Calculated properties

| crystal | space group | system | theory | remark | result |
|---|---|---|---|---|---|
| Cr2CP2 | C2/m | on the lattice of V2CP2 | HSE06+D3(BJ) | - | lowest optical-branch frequency at the BZ center (negative for an imaginary mode) 153.5 cm^-1 |
| Ga2S2Te | I4_1md | +0.75% biaxial strain parallel to (110) | PBEsol | - | lowest optical-branch frequency at the BZ center (negative for an imaginary mode) 45.86 cm^-1; average electronic part of the relative permittivity 6.735; directionally averaged long-wavelength refractive index 2.595 |
| VRh | P2/m | +1% biaxial strain parallel to (001) | r2SCAN | - | lowest optical-branch frequency at the BZ center (negative for an imaginary mode) 119.6 cm^-1 |
| Ga2AlInAs3Sb | Cm | - | r2SCAN | - | lowest optical-branch frequency at the BZ center (negative for an imaginary mode) 66.76 cm^-1 |
| ZnGa3Al4 | Imm2 | - | PET-OMAD-S (machine-learned potential) | - | lowest optical-branch frequency at the BZ center (negative for an imaginary mode) 49.72 cm^-1 |
| KSrI3 | Cmcm | - | r2SCAN | - | lowest optical-branch frequency at the BZ center (negative for an imaginary mode) 21.56 cm^-1; average electronic part of the relative permittivity 3.166; directionally averaged long-wavelength refractive index 1.779 |
| MgSiO3 | R3c | - | rigid-ion Morse (force field) | - | lowest optical-branch frequency at the BZ center (negative for an imaginary mode) 200.7 cm^-1 |
| MgIn2SiO6 | R3 | - | r2SCAN | - | lowest optical-branch frequency at the BZ center (negative for an imaginary mode) 147.4 cm^-1; average electronic part of the relative permittivity 3.821; directionally averaged long-wavelength refractive index 1.955; Δn (ne − no) -0.062 |
| CaMgRh2O2 | Fmmm | - | SevenNet-l3i5 (machine-learned potential) | doubtful: it relaxed to a cell whose proportions differ from the given one's by over 8% | lowest optical-branch frequency at the BZ center (negative for an imaginary mode) -76.93 cm^-1 |
| Co2PtNiAlSi | I2_12_12_1 | - | PBEsol | - | lowest optical-branch frequency at the BZ center (negative for an imaginary mode) 87.98 cm^-1 |
| chalcostibite CuSbS2 | - | -2.4% biaxial (001) strain at constant perpendicular cell length | HSE06 | - | lowest optical-branch frequency at the BZ center (negative for an imaginary mode) 31.24 cm^-1 |
| InGa3As4 | Pmm2 | -0.5% biaxial strain parallel to (010) | r2SCAN | - | lowest optical-branch frequency at the BZ center (negative for an imaginary mode) 58.33 cm^-1 |
| InP | - | +2% biaxial (110) strain at constant perpendicular cell length | CHGNet 0.3.0 (machine-learned potential) | - | lowest optical-branch frequency at the BZ center (negative for an imaginary mode) 189.8 cm^-1 |
| KNaCdO2 | C2/m | - | PBEsol | - | lowest optical-branch frequency at the BZ center (negative for an imaginary mode) 58.05 cm^-1 |
| Zr2GaP | Cmcm | - | PBEsol | - | lowest optical-branch frequency at the BZ center (negative for an imaginary mode) 70.43 cm^-1 |
| TaIrAl | I4mm | - | PET-OMat-S (machine-learned potential) | - | lowest optical-branch frequency at the BZ center (negative for an imaginary mode) 128.9 cm^-1 |
| Sr4CaS5 | I4/mmm | - | PET-MAD-S 1.6 (machine-learned potential) | - | lowest optical-branch frequency at the BZ center (negative for an imaginary mode) 55.89 cm^-1; average lattice thermal conductivity at 300 K 7.261 W/mK; lattice thermal conductivity κ⊥ (normal to c) at 300 K 8.163 W/mK; orientation-averaged phonon thermal conductivity at 300 K for isotopically pure material 7.315 W/mK |
| Rh4AgLi | Pmmm | +2.4% shear strain between [010] and [001] | PBEsol | - | lowest optical-branch frequency at the BZ center (negative for an imaginary mode) 76.96 cm^-1 |
| MgTiRhAl | F-43m | - | PBEsol | - | lowest optical-branch frequency at the BZ center (negative for an imaginary mode) 180.5 cm^-1; average electronic part of the relative permittivity 23.63; directionally averaged long-wavelength refractive index 4.861; Δn (ne − no) 0.000 |
| Cu2InGaS4 | I-4 | -0.75% axial strain in the [110] direction | r2SCAN | - | lowest optical-branch frequency at the BZ center (negative for an imaginary mode) 75.77 cm^-1 |
| 3C-SiC | F-43m | +1.5% biaxial strain in the (110) plane | r2SCAN | - | lowest optical-branch frequency at the BZ center (negative for an imaginary mode) 761.9 cm^-1 |
| SiH4 | C2/c | under 8 GPa | rVV10 | - | lowest optical-branch frequency at the BZ center (negative for an imaginary mode) 97.04 cm^-1 |
| Cd3ZnS2Te2 | P3m1 | under 1.5 GPa | r2SCAN | - | lowest optical-branch frequency at the BZ center (negative for an imaginary mode) 21.80 cm^-1 |
| Ti6Ga2C | P4/mmm | +2% axial strain in the [001] direction | PET-MAD-S 1.6 (machine-learned potential) | - | lowest optical-branch frequency at the BZ center (negative for an imaginary mode) 121.4 cm^-1 |
| ScGaAl2N4 | Cmmm | -1% biaxial strain parallel to (100) | PBEsol | - | lowest optical-branch frequency at the BZ center (negative for an imaginary mode) 177.2 cm^-1; average lattice thermal conductivity at 300 K 17.97 W/mK; orientation-averaged phonon thermal conductivity at 300 K for isotopically pure material 18.08 W/mK |
| Ta3Cr | Immm | lattice parameters set to V3Cr values | r2SCAN | - | lowest optical-branch frequency at the BZ center (negative for an imaginary mode) 165.6 cm^-1 |
| Ge4Sn2S4TeSe | Cm | - | r2SCAN | doubtful: it relaxed to a cell whose proportions differ from the given one's by over 8% | lowest optical-branch frequency at the BZ center (negative for an imaginary mode) 44.73 cm^-1 |
| Sc2C | P-3m1 | +1% biaxial (0001) strain at constant perpendicular cell length | PET-OMat-S (machine-learned potential) | - | lowest optical-branch frequency at the BZ center (negative for an imaginary mode) 197.0 cm^-1 |
| Ba2LaRuO6 | R-3 | -1% axial strain in the [11-20] direction | HSE06 | not the ground state | lowest optical-branch frequency at the BZ center (negative for an imaginary mode) 46.42 cm^-1 |
| AlCl2I | C2/m | - | MACE-MPA-0+D3(BJ) (machine-learned potential) | - | lowest optical-branch frequency at the BZ center (negative for an imaginary mode) 37.65 cm^-1 |
| GeSiCSn | Cc | - | PET-MAD-S 1.6+D3(BJ) (machine-learned potential) | - | lowest optical-branch frequency at the BZ center (negative for an imaginary mode) 106.2 cm^-1 |
| HfZr2N | C2 | - | PBEsol | - | lowest optical-branch frequency at the BZ center (negative for an imaginary mode) 84.98 cm^-1 |